1. gas-phase dissociative ionization e⁻ + CH2=CMeCOOMe → CH3C(CH2)CO2⁺ (as loosely held pieces) + CH3 + 2 e⁻, parent molecule: methyl methacrylate: ωB97M-V//ωB97X-D3(BJ) thermochemical threshold energy at 0 K 12.77 eV
2. the gas-phase reaction Cu(acac)(PMe3) → Cu(acac) + PMe3, acac: acetylacetonato: a collision-limit estimate on ωB97M(2)//PBE0-D3(BJ) (remark: not checked against measurements) log10 of an upper bound on the high-pressure rate constant in s⁻¹ (200 °C) -3.1, log10 of an upper bound on the high-pressure rate constant in s⁻¹ (300 °C) 0.6, log10 of an upper bound on the high-pressure rate constant in s⁻¹ (400 °C) 3.1
3. free-standing (011) slab of monoclinic (P21/c) ZrO₂ with 8 cation layers, with 2 H2O taken up on each face per 38 Å² cell: r2SCAN+rVV10 (remark: not checked against measurements) spacing between cation layers 1 and 2 (counted from the surface, mean of both faces) 1.566 Å, spacing between cation layers 2 and 3 (counted from the surface, mean of both faces) 2.127 Å, spacing between cation layers 3 and 4 (counted from the surface, mean of both faces) 1.578 Å, spacing between cation layers 4 and 5 (counted from the surface, mean of both faces) 2.142 Å
4. alpha-quartz SiO₂, N(O)-Al(Si) associate, charge 0, C1 symmetry, local vibrational mode: the only one, mainly a stretch of Si-N, in a phonon gap: DFT (r2SCAN) (remark: its lab check passed, but had no case like this; may lie within the host's longitudinal optical band) harmonic wavenumber 886 cm-1
5. wurtzite AlN alloyed with Li and Si at 2.08% and 4.17% of the cation sites, respectively, stress-free, one quasi-random Al45Si2LiN48 cell, single domain: DFT-LDA (remark: not checked against measurements) piezoelectric constant e33 1.67 C/m², piezoelectric constant e31 -0.66 C/m², piezoelectric constant e15 -0.36 C/m², piezoelectric constant e31,f of a clamped film -1.17 C/m²
6. Mo(110)-(2×1) with 0.5 ML of O in threefold hollow sites, Al atom (bonded to 2 C and Cl, and to O of the surface) of intact adsorbed AlMe2Cl, coverage 0.89 per nm²: PBEsol ΔSCF on r2SCAN+rVV10 geometries (remark: its lab check passed, but had no case like this; its calibration, in a metal, may not carry over; at best metastable, as a reacted form is lower) core-level Al 2p3/2 binding energy (from the Fermi level, calibrated to one measured line) 73.31 eV
7. CCOH/Rh(211): optB88-vdW//rev-vdW-DF2 (remark: the same calculation in rev-vdW-DF2 missed its lab check) formation energy (against CH4(g), H2O(g) and H2(g)) 2.14 eV
8. single Hf atom on freestanding pristine monolayer 1H-WSe₂: HSE06+rVV10 on r2SCAN+rVV10 geometries (remark: the same calculation in r2SCAN+rVV10 missed its lab check; a lower state that displaces an atom of the sheet isn't counted) binding energy (at its deepest site, against the free atom, positive if bound) 3.15 eV
9. lone silver adatom on suspended monolayer 1H-WSe₂ with one oxygen dopant replacing an Se atom of the upper face, where it lands from below: r2SCAN+rVV10 (remark: this method missed its lab check) height above the sheet's mid-plane -3.84 Å
10. Ag [Fm-3m], Cu on Ag's site: LAK + defect scattering theory residual resistivity in the dilute limit 0.071 μΩ cm per at.%
11. dissociation of adsorbed AlH(CH₃)₂ into adsorbed AlH(CH₃) and CH₃ on the Al-terminated RuAl(100) surface: harmonic transition-state theory on optB88-vdW//rev-vdW-DF2 (remark: the same calculation in rev-vdW-DF2 missed its lab check on barriers; the saddle has no imaginary mode on a rigid slab) log10 of the forward rate constant in s⁻¹ (200 °C) 5.6, log10 of the forward rate constant in s⁻¹ (300 °C) 6.8, log10 of the forward rate constant in s⁻¹ (400 °C) 7.6, log10 of the backward rate constant in s⁻¹ (300 °C, per site at unit coverages) 9.4, log10 of the reaction probability per collision from the gas (300 °C) 0.0
12. amorphous In-Zn oxide (In:Zn = 1:5), nearest metal to an H on metal at an O vacancy holding one H (charge -1; with two electrons trapped on metals): LAK ΔSCF on r2SCAN geometries (remark: not checked against measurements; a learned potential made the glass; most sites may ionize in a larger cell; most sites are probably less stable than at charge +1) scatter (1σ) of the core-level Zn 2p binding-energy shift (over 4 sites where that is Zn) 0.34 eV